Simulation summary

hydroxylated wurtzite ZnO(0001) with 5.6 bridging OH/nm², reaction OH* + phenol → OPh* + H2O (surface group's replacement), in-plane supercell area 1.08 nm²
functional: r2SCAN+rVV10
remark: the polar slab has an unscreened field
ZPE(adsorbed state before reaction) − ZPE(separated reactants): 0.01 eV

am-SiO2 with 4.1 F per nm² of surface, ligand transfer F* + CCl4 → Cl* + CFCl3, which hands Cl to a top Si atom (originally bonded to 3 O and 1 F), 1.45 nm² slab cell
functional: r2SCAN+rVV10
remark: one patch of a glass that a learned potential made; the surface is metastable, as it has a lower form
ZPE correction to E_ads before reaction: 0.02 eV
reaction ZPE change, ΔZPE_rxn (separated products minus separated reactants): 0.01 eV

hydroxylated monoclinic HfO2(-111), with 2.3 terminal OH, 2.3 bridging OH and 2.3 H2O per nm², reaction O-H* + Hf(NMe2)4 → O-Hf(NMe2)3* + HNMe2 (first ligand exchange), 1.31 nm² cell
functional: r2SCAN+rVV10
remark: includes a rearrangement of the surface
change in zero-point energy upon adsorption, before any reaction: -0.01 eV

Ge(001)-(2×1)-Cl surface, reaction BH3(g) + Cl* → BH2* + HCl(g) (exchange with a surface group; the two bonds swap partners) at a surface Ge atom, in-plane supercell area 2.56 nm²
functional: r2SCAN+rVV10
ZPE(adsorbed state before reaction) − ZPE(separated reactants): 0.12 eV
difference in zero-point energy between the separated products and the separated reactants (products minus reactants): 0.03 eV